When BP (F-43m) is measured, the band gap is 2.0 eV (298 K). Calculations on c-BP with HSE (remark: doubtful: the k-points may have missed a band edge, or a crossing of bands) yield a calculated band gap of 2.28 eV.

With GGA-PBE, we obtain for ordered GaP0.5As0.25Sb0.25 (11-20) (R3m) (8.1 Å film) a calculated band gap of 1.05 eV.

With MACE-MPA-0 (machine-learned potential), we obtain for Ga2Al2PNSb2 (P2) (remark: doubtful: the cell and its end members may not have kept one structure) an energy relative to the composition-weighted average of GaAlPSb and GaAlNSb in their P2221 forms of 49.57 meV/atom.

Calculations on the (010) surface of CoNiGeSi (P21/m) (4.9 Å film) with GGA-PBE yield a work function φ of 4.42 eV.

Calculations on thortveitite (Sc2Si2O7) with revTPSS (remark: doubtful: it includes the strain energy of another functional's geometry) yield a formation energy from the elements of -3.20 eV atom⁻¹.

With GGA-PBE, we obtain for Ti2NO (11-20) (R-3m) (7.5 Å film) a DOS near E_F (about ±0.2 eV) of 0.705 states/eV per atom.

With PBE+SOC, we obtain for B1 SnC a calculated band gap of 0.00 eV.

Calculations on the point defect Br_Se (site 1 of 4) in Cd3SSe2 (P3m1) (8.33% Br) with GGA-PBEsol yield an a-axis lattice constant of 4.268 Å, a lattice parameter c of 20.95 Å, an average bond length at the dopant site (4 nearest neighbors) of 2.862 Å and a change in cell volume per atom of 1.761 %.

With SevenNet-0 (machine-learned potential), we obtain for the point defect Ag_Fe in TiFe (Pm-3m) (1 in 16) an energy of substitution of 1.50 eV.

As measured, ZnS (phase not stated) has an ionisation energy of 7.5 eV (photothreshold). Calculations on hexagonal ZnS (10-10) (13.1 Å film) with HSE06@PBE yield an ionization potential (IP) of 6.79 eV.

Calculations on KFe2S3 (Cmcm) with PET-OMat-S (machine-learned potential) yield a formation energy from the elements of -0.72 eV atom⁻¹.

Calculations on hexagonal VSi2 (0001) (10.6 Å film) with GGA-PBEsol yield a DOS near E_F (about ±0.2 eV) of 0.637 states/eV per atom, a degree of spin polarisation around E_F of -6.33 % and a maximum local spin moment of 1.094 μ_B.